HISS run on vacant O site near the boundary between non-crystalline Al2O3 and non-crystalline SiO2, 2.1 Å deep in the a-Al2O3 layer measured from interface 2, bonded to 3 Al (remark: one site in one model; the glass itself may hold the carrier; the same calculation in HSE06 missed its lab check) finished: ε(0/-2) − E_VBM, a-Al2O3 = 6.00 eV
HSE06 on r2SCAN geometries (VASP) run on AlN [P63mc], Mg on Al's site at the I1 stacking fault on (0001), charge -1, relative to its site in the bulk on the polar fault's lower-energy side (remark: not checked against measurements; uncertain by about 0.01 eV from the potential step across the fault) finished: relative defect energy ΔE at a cubic (k) site 1.0 Å from the fault mid-plane towards the anion-polar face = 0.197 eV, site energy at 1.6 Å from the fault center toward the cation face (hexagonal stacking) = 0.077 eV, site energy at 4.0 Å from the fault center toward the cation face (hexagonal stacking) = -0.004 eV
r2SCAN+rVV10 run on benzotriazole adsorbed on diamond(100)-(2×1), with one H on each dimer atom, non-dissociative adsorption, θ = 0.99 nm⁻² finished: net Bader charge of the adsorbate = 0.00 e, vacuum-level change caused by the adsorbate = -0.06 eV
ωB97M-V/SMD//B3LYP-D4 with no outer waters run on aqueous conversion of [CoCl(H2O)5]⁺ (octahedral, quartet) to [CoCl(H2O)4]⁺ (trigonal bipyramidal, quartet), water gained or lost referenced to the liquid (remark: not checked against measurements) finished: standard-state Gibbs free energy change (25 °C) = 13.5 kJ mol⁻¹
ωB97M-V//ωB97X-D3(BJ) run on gas-phase dissociative ionization e⁻ + iPrCp → C8H10⁺ (SMILES CC(C)C1=CC=C[C]1) (rearranged) + H + 2 e⁻, parent molecule: isopropylcyclopentadienyl radical (remark: not checked against measurements) finished: thermodynamic energy threshold E_thr at 0 K = 12.06 eV
ωB97X-D3(BJ) run on gaseous AlMe2Br⁺, doublet, cation of: bromodimethylaluminium finished: net Hirshfeld charge on the Al atom = 0.69 e, min. Hirshfeld charge per Me ligand = 0.03 e, Hirshfeld charge per methyl ligand (most positive value) = 0.30 e, net Hirshfeld charge on the Br atom = -0.01 e, Hirshfeld spin population on the Al atom = 0.12, lowest Hirshfeld spin population among the CH3 ligands = 0.13
r2SCAN run on amorphous phase of In-Ga-Zn-O with 2:1:2 cation stoichiometry, O atom (bonded to 1 In, 1 Ga and 1 Zn; 3.34 Å from the defect) at an O vacancy holding two H (charge +2; as one H on metal and a hydroxyl; the missing O was bonded to 2 In, 1 Ga and 1 Zn; nearest metals Zn at 1.9 Å, In at 2.2 Å, Ga at 2.4 Å, In at 2.6 Å and Zn at 3.2 Å) (remark: such values missed their lab check; a learned potential made the glass) finished: ¹⁷O quadrupolar coupling constant C_Q = 4.44 MHz, electric field gradient asymmetry parameter = 0.24
binary-encounter-Bethe (BEB) theory on Hartree-Fock orbitals with an ωB97M-V threshold run on gaseous RuCpEt(CO)2, name: dicarbonyl(cyclopentadienyl)(ethyl)ruthenium (remark: not checked against measurements; Hartree-Fock's electronic state may differ from DFT's) finished: total electron-impact ionization cross section at 70 eV = 25.6 Å², total electron-impact ionization cross section at 100 eV = 25.4 Å², total electron-impact ionization cross section at 200 eV = 20.8 Å², total electron-impact ionization cross section at 500 eV = 12.5 Å², total electron-impact ionization cross section at 1000 eV = 7.66 Å²
HSE06 (relaxed in HSE06) run on O interstitial in amorphous Ga2O3, site-averaged, Fermi level at the conduction band minimum (n-type limit), ½O2 reference (remark: a learned potential made the glass; not checked against measurements, and a related check on crystals missed) finished: formation energy in charge state 0 = 1.07 eV, formation energy in charge state -1 = -0.19 eV, formation energy in charge state -2 = -2.26 eV
r2SCAN-D4//ωB97X-D3(BJ) run on the reactant complex of the gas-phase reaction Si(CH3)3(N(CH3)2) + HOSiH2OSiH2OH → Si(CH3)3(OSiH2OSiH2OH) + HN(CH3)2, singlet; path: proton relay through the neighboring OH; second reactant: a molecular model of a pair of neighbouring silanols; surface modeled: silica (remark: not checked against measurements) finished: enthalpy minus the summed enthalpies of the isolated reactants, all at 298 K = -53.1 kJ mol⁻¹
r2SCAN run on tetragonal (P42/nmc) HfO2:V,N with V at a cation-site fraction of 3.12% and N at an anion-site fraction of 1.56%, fully relaxed, single Hf31VO63N SQS (remark: the same calculation in r2SCAN+rVV10 missed its lab check; the tetragonal cell is distorted, and is tetragonal only on average) finished: E − E_Pca2_1 = 56.0 meV per formula unit
r2SCAN+rVV10 run on amorphous Al2O3 with 7.2 F atoms/nm², N atom (in a molecule with no bond to the surface; bonded to 2 F) of intact adsorbed NF3, coverage 0.90 × 10¹⁴ cm⁻² (remark: one small patch, and a learned potential made the glass; the surface is metastable, as it has a lower form; partly dissociated, with a bond stretched by over 18%; at best metastable, as a reacted form is lower) finished: minimum N–F bond length = 1.31 Å, maximum bond distance r_max(N–F) = 1.32 Å, vertical offset Δz from the highest non-H atom of the pre-adsorption surface = 0.3 Å
transition-state theory on optB88-vdW//r2SCAN+rVV10 run on amorphous HfO2 film surface with an areal OH density of 6.7/nm², reaction HfI4 → HfI3* + I*, surface cell area 1.19 nm², p = 10 Pa (remark: r2SCAN+rVV10 missed its lab check on sticking probabilities; one patch of a glass that a learned potential made) finished: lg(k/s⁻¹) for the reaction starting from the adsorbed state, 250 °C = 5.7
RPBE//rev-vdW-DF2 run on the reaction Ta(NH2)Cl2* → Ta(NH)Cl2* + H* on N-terminated ε-TaN(10-11) (remark: this method puts whole depositions too far uphill) finished: reaction energy at infinite separation of the adsorbed species = -1.29 eV
r2SCAN+rVV10 run on one Al adatom on Al(111) with substitutional Ge at x = 0.25 in the first atomic layer (remark: the added element's arrangement is assumed) finished: d_min(adatom–Al) at the lowest-energy adsorption site = 2.62 Å, height h at the preferred adsorption site, above the top atom of the clean surface = 1.96 Å, unsigned Hirshfeld spin moment of the adatom in its ground-state adsorption site = 0.00 Bohr magnetons
B3LYP-D4/C-PCM with no outer waters run on [Sb(C2H4NO2)(OH)3]⁻ anion in water, seesaw, singlet, ligand bound by 1 amine N; ligand, in any protonation state: glycinate finished: O–H bond length for the most positively charged H = 0.971 Å, ZPE = 283.1 kJ mol⁻¹, coordination number of Sb = 4